Computed values

compound  symmetry  system  functional  remark  surface formation energy [J m⁻²]
NiSr$_{2}$Ge$_{3}$  Fmmm  (111)-oriented surface, spin-unpolarized  DFT (r2SCAN)  -  0.8
V$_{2}$Nb$_{5}$  I4/mmm  (112)-oriented surface  DFT (r2SCAN)  -  2.4
Cd$_{3}$SiO$_{5}$  P4/nmm  (100)-oriented surface  r2SCAN+rVV10  -  1.3
ordered Hf$_{0.125}$Ti$_{0.875}$O$_{2}$  P1  (11$\bar{1}$)-oriented surface  DFT (r2SCAN)  -  1.2
SiAs4Te8  F-43m  (100) surface  r2SCAN+rVV10  -  0.2
WAl  Fd-3m  (331) surface  DFT (r2SCAN)  -  2.4
Ga$_{2}$Pt$_{2}$Mg  P$\bar{3}$m1  (11$\bar{2}$0)-oriented surface  DFT (r2SCAN)  -  1.1
Mg24HgZn4Ni3O32  I4/mmm  (101) surface  r2SCAN+U  may be polar  1.5
Al$_{2}$TeSe$_{2}$  I4$_{1}$md  (114)-oriented surface  DFT (r2SCAN)  may be polar  0.6
Cd$_{5}$OS$_{4}$  I$\bar{4}$m2  (100)-oriented surface  r2SCAN+rVV10  -  0.6
Zr$_{3}$GeSi  Cmmm  (110)-oriented surface  DFT (r2SCAN)  -  1.9
VCu$_{2}$O$_{5}$  P2$_{1}$/c  (011)-oriented surface  r2SCAN+U+rVV10  -  0.6